strontium calcium lead bromide (SrCaPbBr6) (P4_2nm)
functional: r2SCAN+rVV10
formation enthalpy: -1.88 eV/atom

silver copper gold oxide (Ag2CuAuO4) (Immm)
functional: r2SCAN+rVV10
formation enthalpy: -0.28 eV/atom

Li2Rb2P2Se6 (C2/m)
functional: r2SCAN+rVV10
formation enthalpy: -0.88 eV/atom

rubidium hexafluorobismuthate (R-3)
functional: DFT-r2SCAN
formation enthalpy: -2.40 eV/atom

intermetallic Fe2Ni8Rh (C2/m)
functional: DFT-r2SCAN
formation enthalpy: -0.07 eV/atom

barium actinium manganese oxide (BaAcMnO4) (I4mm)
functional: r2SCAN+U
formation enthalpy: -2.97 eV/atom

vanadium indium carbide (V4InC3) (P6_3/mmc)
functional: DFT-r2SCAN
formation enthalpy: -0.53 eV/atom

intermetallic Y2Ga3Al (Cm)
functional: DFT-r2SCAN
formation enthalpy: -0.68 eV/atom